Computed values

When thermal ALD of Rh on Rh(111) from RhF6, then H2O (doses: 10 Pa for 2 s then 100 Pa for 10 s, with 5 s purges) is calculated with a mean-field microkinetic model on rev-vdW-DF2 (worse than guessing on published processes) (remark: this model missed its lab check; no growth of Rh; that may be false, as this functional puts deposition too far uphill), the net Rh growth per cycle (400 °C) is 0.00 atoms/nm².
We ran a mean-field microkinetic model on RPBE//rev-vdW-DF2 (worse than guessing on published processes) on thermal ALD of RhSi on Si-terminated MnP-type RhSi(011) (b < a < c) using [RhCl(PF3)2]2 followed by SiH3CH3 (doses: 10 Pa for 2 s then 100 Pa for 10 s, with 5 s purges) (remark: this model missed its lab check; growth from the precursor alone may be false; some by-products' volatility is assumed; saturation is unsure, as dense layers rebuild the surface; no growth of RhSi, with solid C favoured; that may be false, as this functional puts deposition too far uphill; not yet steady) and found that its net Rh growth per cycle (200 °C) is 0.00 atoms/nm² and its net Si growth per cycle (200 °C) is 0.0060 atoms/nm².